Calculated properties

Task: estimate the r2SCAN+rVV10 result for nickel monoboride (010)/copper(110), lattice match 2.
Answer: work of separation per unit area 3.00 J/m², minimum distance across the interface d_min 2.01 Å and work function difference (NiB minus Cu) 0.607 eV

Q: What does r2SCAN+rVV10 give for RbLaO₂(101̄4)/aluminum arsenide (110)?
A: The work of separation per unit area is 0.730 J/m², the minimum distance across the interface d_min is 1.73 Å and the interface dipole potential is -2.19 eV.

Q: What does r2SCAN+rVV10 give for I4/mmm TiAl3(112) on Pca21 HfO2(110), fit 2 (remark: this method failed a lab check: work of separation)?
A: The work of separation per unit area is 1.56 J/m².

Q: What does r2SCAN+rVV10 give for scandium monosilicide (001)/copper germanium telluride (010)?
A: The work of separation per unit area is 1.32 J/m², the minimum distance across the interface d_min is 2.23 Å and the work function difference (ScSi minus Cu₂GeTe₃) is -1.04 eV.

Task: estimate the r²SCAN result for InGaAl2O6 in C2/c.
Answer: formation energy from the elements -2.5 eV/atom

Q: What does r2SCAN+rVV10 give for LaRh₂(110)/germanium selenide (001) (remark: this method failed a lab check: work of separation)?
A: The work of separation per unit area is 2.50 J/m².

Task: estimate the r2SCAN+rVV10 result for iron monoboride (110)/bismuth indate (010).
Answer: minimum distance across the interface d_min 1.37 Å and interface dipole potential 0.990 eV

Task: estimate the HSE06 + spin-orbit coupling result for Zn0.375Cd0.625Se/Zn0.5625Cd0.3125Mg0.125Se0.375Te0.625 on InP(001).
Answer: band offset CBM(Zn₀.₅₆₂₅Cd₀.₃₁₂₅Mg₀.₁₂₅Se₀.₃₇₅Te₀.₆₂₅) − CBM(Zn₀.₃₇₅Cd₀.₆₂₅Se) 0.647 eV, band offset VBM(Zn₀.₃₇₅Cd₀.₆₂₅Se) − VBM(Zn₀.₅₆₂₅Cd₀.₃₁₂₅Mg₀.₁₂₅Se₀.₃₇₅Te₀.₆₂₅) -0.632 eV, theoretical band gap of Zn₀.₃₇₅Cd₀.₆₂₅Se 1.62 eV and theoretical band gap of Zn₀.₅₆₂₅Cd₀.₃₁₂₅Mg₀.₁₂₅Se₀.₃₇₅Te₀.₆₂₅ 1.63 eV

Task: estimate the r²SCAN result for BaSrPb6 in R-3m.
Answer: D_calc 9.18 g/cc, energy relative to competing phases 19 meV per atom, E_coh per atom 3.05 eV/atom and density of states at the Fermi energy 0.47 per eV per atom

Task: estimate the r2SCAN+rVV10 result for ScAlN₂(010) [wurtzite (10-10)]/neodymium nitride (100).
Answer: work of separation per unit area 1.33 J/m², minimum distance across the interface d_min 2.22 Å and interface dipole potential -0.651 eV

When Al on NaCl is measured, the work of adhesion is 0.334 J/m².
Task: estimate the r2SCAN+rVV10 result for Al(111) on NaCl(001) (rock salt structure) (remark: this method failed a lab check: a work of adhesion's change between two substrates).
Answer: interface separation energy 0.250 J/m², work of adhesion (limited to the metal's work of cohesion) 0.254 J/m² and angle of contact 139 deg

Q: What does r2SCAN+rVV10 with HSE06 band edges give for the zircon-type hafnium silicate (101)/rhenium(0001) interface?
A: The n-type Schottky barrier height is 3.50 eV.